{"formula": "SnSi3O8", "sg": "P2/m, #10", "xc": "PBEsol", "electron effective mass m* [m₀]": 0.41}
{"formula": "AlIn2Sc2N5", "sg": "R3m, #160", "case": "-2.25% uniaxial strain along [0001], other dimensions held", "xc": "PBEsol", "electron effective mass m* [m₀]": 0.42}
{"formula": "AlYN2", "sg": "R-3m, #166", "xc": "LDA", "electron effective mass m* [m₀]": 0.30}
{"formula": "AlInCu2O4", "sg": "P2/m, #10", "xc": "PBEsol+U", "electron effective mass m* [m₀]": 0.47}
{"formula": "GaYO3", "sg": "R32, #155", "xc": "r2SCAN", "electron effective mass m* [m₀]": 0.39}
{"formula": "MgInS2I", "sg": "P2/m", "xc": "PBE+rVV10L", "electron effective mass m* [m₀]": 0.18}
{"formula": "W2Li2O7", "sg": "P-1, #2", "case": "+2% biaxial strain in the (001) plane", "xc": "optB88-vdW", "electron effective mass m* [m₀]": 3.65}
{"formula": "θ-Al2O3", "sg": "C2/m", "case": "+3% shear strain between [010] and [100]", "xc": "LDA", "electron effective mass m* [m₀]": 0.39}